formula	space group	case	functional	surface energy [J/m²]
AuLiS<sub>2</sub>(0 1 0) slab	C2/m	12.4 Å thick	DFT-r2SCAN	1.0
BaAuGe	P-6m2	(11-20) surface, 8.9 Å film	DFT-PBEsol	0.8